Task: estimate the harmonic transition-state theory on RPBE//rev-vdW-DF2 result for the reaction hfac* → CF3C(O)CC(CF3)O* + H* on Rh(111) (hfac: hexafluoroacetylacetonate).
Answer: log10 of the forward rate constant in s⁻¹ (200 °C) 6.2, log10 of the forward rate constant in s⁻¹ (300 °C) 7.5, log10 of the forward rate constant in s⁻¹ (400 °C) 8.4 and log10 of the backward rate constant in s⁻¹ (300 °C, per site at unit coverages) 4.7

Q: What does rev-vdW-DF2 give for iridium cluster (n = 2) on a bare AlN(10-10) substrate (lowest form found, unreacted with the surface) (remark: the same calculation in r2SCAN+rVV10 missed its lab check)?
A: The binding energy per atom against isolated adatoms (positive if bound) is 1.05 eV, the energy to detach one atom as an isolated adatom is 2.11 eV, the energy per atom relative to the bulk metal is 2.61 eV and the binding energy per atom against free atoms (positive if bound) is 5.10 eV.

Q: What does r²SCAN give for an extra O atom in amorphous Ir45Ta55 (in one cell, at the highest saddle of the easiest endless path, with nearby atoms Ta 2.01, Ta 2.04, Ta 2.12, Ir 2.21 Å away) (remark: a learned potential made the glass)?
A: The Bader charge of O is -1.25 e, the rough partial volume of O is 8.1 Å³ and the largest displacement of a host atom (one of Ta) is 0.49 Å.

Q: What does HSE06-D3(BJ)//r²SCAN+rVV10 give for an inhibitor layer of diethyl disulfide (bound by Et2S2 → Et2S2*) on a-HfO2 (6.7 OH/nm²) (1.19 nm² cell) (remark: r2SCAN+rVV10 missed its lab check on layers' densities and losses; one more molecule would fit; one patch of a glass that a learned potential made; this layer may not form)?
A: The reaction energy per added molecule (from 0 to 0.8 per nm²) is -1.46 eV and the reaction energy per added molecule (from 0.8 to 1.7 per nm²) is -0.77 eV.

Q: What does transition-state theory on r²SCAN+rVV10 give for the reaction Si-O + HF → Si-F + H-O of one molecule with one Si-O bond in SiO2 glass of ordinary density modelled by the bond-switching method (at one 1.64 Å bond picked for a low product, with the attacked Si bonded to 4 O, and the leaving O to 2 Si at an angle of 143° to the bond) (remark: not checked against measurements; the glass is a bond-switching model; no tunnelling or back reaction)?
A: The log10 of the prefactor in s⁻¹ (including the zero-point term, 25 °C) is 12.8, the log10 of the rate constant in s⁻¹ (once the molecule is beside the bond, 400 °C) is 4.9, the log10 of the rate per bond in s⁻¹ (in equilibrium with the gas at 1 bar, 400 °C) is 1.2, the log10 of the prefactor in s⁻¹ (including the zero-point term, 400 °C) is 11.9, the log10 of the rate constant in s⁻¹ (once the molecule is beside the bond, 900 °C) is 7.6 and the log10 of the rate per bond in s⁻¹ (in equilibrium with the gas at 1 bar, 900 °C) is 3.0.

Q: What does PBE0-D3(BJ) give for the gas-phase reaction NiMe2(tmeda) → NiMe(tmeda) + Me (tmeda: tetramethylethylenediamine)?
A: The Ni-C distance to the leaving ligand in the reactant is 1.904 Å, the total Wiberg-Mayer bond order to the leaving ligand is 0.71, the relaxed force constant of the bond that breaks is 207 N/m, the Bader charge on the leaving ligand in the reactant is -0.38 e and the electronic dissociation energy to unrelaxed fragments is 266 kJ/mol.

Q: What does r²SCAN+rVV10 with HSE06 band edges give for the point defect N_i in 3R-molybdenum disulfide (with the pure elements as reservoirs) (remark: a lower state may be missing; not checked against measurements)?
A: The formation energy with Fermi level in mid gap is 2.62 eV and the most stable charge with Fermi level in mid gap is -1 e.

Q: What does r²SCAN + spin-orbit coupling give for tetragonal Ca1 Ge1 Ni1 in P4/nmm (r2SCAN structure)?
A: The product ρλ of resistivity and mean free path (constant mean free path, along a) is 9.53 ×10⁻¹⁶ Ω m², the product ρλ of resistivity and mean free path (constant mean free path, along c) is 29.7 ×10⁻¹⁶ Ω m² and the product ρλ of resistivity and mean free path (constant mean free path, from the conductivity's mean over directions) is 12.3 ×10⁻¹⁶ Ω m².

Q: What does rev-vdW-DF2 with spin-orbit coupling give for a parallel bilayer of WS2 in AbA BcB stacking (at -4% biaxial strain, sites lettered from the bottom, anions in capitals) (remark: not checked against measurements)?
A: The splitting of the top two valence bands at K is 53 meV and the mean electrostatic potential at the upper layer's atoms minus the lower's is -43.9 mV.

Q: What does r²SCAN+rVV10 give for the reaction HfCpCl3 → Hf(C5H5)Cl2* + Cl* (HfCpCl3 = trichloro(cyclopentadienyl)hafnium) at a full inhibitor layer of aniline (bound by aniline → C6H6N* + ½ H2; 1.9 per nm²) on clean Ru(0001) (1.57 nm² cell) (remark: not checked against measurements; the inhibitors move aside, over an unknown barrier)?
A: The reaction energy (from the separated reactants to the adsorbed products) is -1.21 eV.

Task: estimate the scalar-relativistic Hartree-Fock result for an isolated neutral Be–Nb atom pair (lowest electronic state found, head-on collision, by centre-of-mass energy) (remark: not checked against measurements).
Answer: distance of closest approach (at 1 eV) 1.903 Å, distance of closest approach (at 3 eV) 1.672 Å, distance of closest approach (at 10 eV) 1.344 Å, distance of closest approach (at 30 eV) 1.039 Å, distance of closest approach (at 100 eV) 0.773 Å and distance of closest approach (at 300 eV) 0.546 Å

Task: estimate the ωB97M-V//ωB97X-D3(BJ) result for gaseous IrMeF (name: fluoro(methyl)iridium) (remark: a ground state's spin is unsure).
Answer: Ir 5d share of the orbital emptied by vertical ionization 86 %, F 2p share of the orbital emptied by vertical ionization 11 % and root-mean-square radius of the orbital emptied by vertical ionization 1.2 Å